Calculated properties

* initially bare RuAl(110), after adsorbing 16.0 S per nm², reaction H2S(g) → S(surface) + H2(g), 1.00 nm² cell: rev-vdW-DF2//r2SCAN+rVV10 (remark: r2SCAN+rVV10 missed its lab check; a rebuilt layer, which a real surface needn't reach; r2SCAN+rVV10's magnetism here may be an artefact) mean ΔE_rxn from zero up to this coverage -1.23 eV
* slab of AlN(0001) passivated with NH2 on ¾ of its uppermost Al atoms and NH3 on the remaining ¼, at an added HF coverage of 6.0 per nm², reaction HF(g) → HF(surface, split or whole), 1.00 nm² supercell: rev-vdW-DF2//r2SCAN+rVV10 (remark: not checked against measurements; the polar slab has an unscreened field) mean ΔE_rxn from zero up to this coverage -1.75 eV, average ΔE of reaction over the coverage range from 4.0 per nm² to the present coverage -1.84 eV
* Si(100) slab with F surface coverage of 1.7 atoms per square nanometre, built from the bare p(2×2) surface with buckled dimers, reaction 1/2 F2(g) → F(surface), 1.18 nm² supercell: HSE06//r2SCAN+rVV10 (remark: r2SCAN+rVV10 missed its lab check on metals) mean ΔE_rxn from zero up to this coverage -4.77 eV
* clean Al(110) surface after uptake of 6.7 Cl atoms/nm², reaction HCl(g) → Cl(surface) + 1/2 H2(g), 0.90 nm² supercell: r2SCAN+rVV10 (remark: this method missed its lab check) mean ΔE_rxn from zero up to this coverage -1.53 eV